crystal  symmetry  system  functional  remark  result
ordered K0.8Na0.2At  R-3m  Te substituting for At (site 2 of 3), 1 of 15 replaced  HSE06  -  lattice constant a 5.073 Å; lattice constant c 63.20 Å; mean distance from the doped site to its 6 nearest neighbours 3.635 Å; change in volume per atom -0.269 %
Cd2PdPt3Y2  Cm  -  HSE06  -  density of states within about 0.4 eV of the Fermi level 0.342 states/eV per atom
ordered In0.5Al1.5BP3  P3m1  Pb substituting for Al (site 1 of 3), 1 of 9 replaced  vdW-DF2  -  substitution energy 3.30 eV
Ag3Mg  -  thin film exposing the (0001) face, about 7 Å thick, with copper in place of the outermost silver  r2SCAN  -  work function 3.99 eV
GeMgRh4Zn2  P4/mmm  Ga substituting for Zn (site 2 of 2), 1 of 8 replaced  r2SCAN  -  density of states within about 0.4 eV of the Fermi level 0.279 states/eV per atom
VNbCSn  P-3m1  neutral H interstitial, 32-atom cell  r2SCAN  -  density of states within about 0.4 eV of the Fermi level 0.573 states/eV per atom
HfS2Se4SnZr  Cm  -  rev-vdW-DF2  doubtful: the gap is so narrow that the bands may be inverted  hole mass (harmonic mean over directions) 0.265 m_e
ordered Sn0.4Ge0.6Se0.8Te0.2  Cm  -  LDA  -  theoretical smallest direct gap 0.357 eV
Al2AsIn4Sb5  C2  -  SCAN  doubtful: it includes the strain energy of another functional's geometry  energy of formation -0.22 eV/atom
As4PSe3Y8  R-3m  neutral O interstitial, cell size N_atoms = 32  r2SCAN  -  largest shift of a host atom 0.299 Å
FeLaO6Sr2  Fm-3m  -  r2SCAN  not the ground state  volume 14.1 Å³/atom
BaBi3 (311) surface  Pm-3m  6.1 Å slab  HSE12s  doubtful: it includes the strain energy of another functional's geometry  surface energy 0.32 J/m2
Co3Ga6Ni2Ru  I4mm  -  r2SCAN  doubtful: it includes the strain energy of another functional's geometry  energy of mixing from Co2NiGa3 and Ru2NiGa3 in the P4/mmm structure -11.35 meV/atom
Ga5In4Zn  P1  Li substituting for Ga (site 1 of 5), 1 of 15 replaced  PBEsol  -  density of states within about 0.4 eV of the Fermi level 0.398 states/eV per atom
MgBeCdSe3  Cc  -  SevenNet-l3i5 (machine-learned potential)  -  shear modulus (Hill average) 20.49 GPa; Young's modulus (Hill average) 54.42 GPa; highest zone-centre vibration of the computed cell 485.0 cm⁻¹; energy of mixing from Be2CdSe3 and Mg2CdSe3 in the Cc structure 2.430 meV/atom; Poisson's ratio (Hill average) 0.328; longitudinal speed of sound in a polycrystal 4.272 km/s
FeMn3Co2Pt4  Amm2  -  PET-OMat-S (machine-learned potential)  not the ground state  volume 14.0 Å³/atom